Crystal & Symmetry & Case & Theory & Remark & Result \\
\hline
TaCoAl$_{2}$ intermetallic & No. 123 & neutral point defect Al$_{Co}$, relative to the pure elements, supercell of 32 atoms & MS1 & doubtful: it includes the strain energy of another functional's geometry & formation energy 1.95 eV \\
lanthanum iridium indium arsenide La$_{2}$Ir$_{4}$InAs$_{3}$ & No. 115 & neutral point defect As$_{i}$, periodic cell with 30 atoms & DFT-r2SCAN & - & largest shift of a host atom 1.140 Å \\
YPd2Si2 & I4/mmm & Pt substituting for Pd, 25% Pt & DFT-r2SCAN & - & lattice constant a 4.140 Å; lattice constant c 9.912 Å; mean distance from the doped site to its 4 nearest neighbours 2.450 Å; change in volume per atom 0.122 % \\
SrMg2CrN4 & Pmn21 & (110) surface, 8.8 Å film & DFT-PBEsol & - & ionization potential 2.92 eV \\
Mn3Fe2Si3 & P63/mcm & Bi substituting for Si, 8.33% Bi & DFT-r2SCAN & - & lattice constant a 7.018 Å; lattice constant c 4.765 Å; mean distance from the doped site to its 11 nearest neighbours 2.695 Å; change in volume per atom 4.596 % \\
CuAu5Sn4 & - & (110) film, about 12 Å thick, with Si for the outermost Sn & DFT-r2SCAN & - & work function 4.56 eV \\
zirconium titanium nitride Zr$_{2}$TiN$_{2}$ & No. 12 & (001) surface plane, film thickness 11.3 Å & r²SCAN+D3(BJ) & - & work function 3.07 eV \\
Zr$_{4}$Si$_{5}$Ge$_{3}$ & No. 8 & - & DFT-r2SCAN & - & density of states within about 0.4 eV of the Fermi level 0.278 states/eV per atom; shear modulus (Hill average) 92.90 GPa; Young's modulus (Hill average) 223.2 GPa; energy of mixing from ZrSi2 and ZrGe2 in the Cmcm structure 15.56 meV/atom; Poisson's ratio (Hill average) 0.201; longitudinal speed of sound in a polycrystal 6.555 km/s \\
Ti$_{4}$TaRu$_{3}$Al$_{2}$ intermetallic & No. 99 & (110) surface plane, film thickness 4.3 Å & BEEF-vdW & - & density of states within about 0.2 eV of the Fermi level 0.910 states/eV per atom \\
ilmenite MgTiO$_{3}$ & - & point defect Mn$_{Mg}$, substituted fraction x = 1/8 & DFT-PBEsol & - & substitution energy 2.97 eV \\
Ga$_{3}$AlPAs$_{3}$ & No. 156 & neutral point defect Ga$_{P}$, relative to the pure elements, supercell of 32 atoms & DFT (LDA) & doubtful & formation energy 1.96 eV \\
titanium niobium silicide Ti$_{2}$NbSi$_{6}$ & No. 21 & - & DFT-PBEsol & without LO-TO splitting & highest zone-center phonon frequency 403 cm⁻¹ \\
NbWSe$_{2}$Te$_{2}$ & No. 156 & - & rev-vdW-DF2 & - & formation energy -0.45 eV per atom \\
Co$_{4}$PdAl$_{5}$ intermetallic & No. 123 & (101) surface plane, film thickness 11.0 Å & DFT-PBEsol & - & surface energy 2.79 J/m² \\
copper zirconium sulfide Cu$_{2}$ZrS$_{3}$ & No. 12 & (100) surface plane, film thickness 9.1 Å & DFT-PBEsol & - & electron affinity 4.24 eV \\
magnesium cadmium telluride MgCd$_{3}$Te$_{4}$ & No. 121 & point defect Ga$_{Cd}$ (site 1 of 2), substituted fraction x = 1/12 & DFT-r2SCAN & doubtful & net spin moment of the cell 0.500 μB; largest spin moment on one atom 0.128 μB \\
YTaGe & P4/nmm & In substituting for Ge, 1 in 8 & DFT-HSE06 & - & density of states within about 0.4 eV of the Fermi level 0.600 states/eV per atom \\
In2Te4S & C2/m & - & rev-vdW-DF2 & doubtful: the cell and its end members may not have kept one structure & energy of mixing from In2Te5 and In2S5 in the C2/m structure 91.81 meV/atom \\
MgAg$_{2}$Cu intermetallic & No. 119 & - & EAM (force field) & - & lowest optical phonon at the zone centre (negative if imaginary) 114.4 cm⁻¹ \\
Ta$_{6}$WMo intermetallic & No. 139 & neutral point defect W$_{Mo}$, periodic cell with 32 atoms & r²SCAN+SOC & - & density of states within about 0.4 eV of the Fermi level 1.059 states/eV per atom \\
tetragonal RbK₂PtO₄(100) surface & I-4m2 & t_film = 6.3 Å & DFT-r2SCAN & - & density of states within about 0.2 eV of the Fermi level 1.484 states/eV per atom \\
magnesium mercury telluride MgHg$_{2}$Te$_{3}$ & No. 9 & (010) surface plane, film thickness 13.7 Å & PBEsol+D3(BJ) & - & calculated smallest direct gap 1.022 eV \\
CoPt$_{2}$Ni$_{3}$ intermetallic & No. 8 & (010) surface plane, film thickness 5.3 Å & HISS & - & density of states within about 0.2 eV of the Fermi level 0.240 states/eV per atom; spin polarisation near the Fermi level -4.40 %; largest spin moment on one atom 2.530 μB \\
Sc4TiN4 & I4/m & (100) surface, 13.9 Å film & OFR2 & doubtful: it includes the strain energy of another functional's geometry & surface energy 2.01 J/m² \\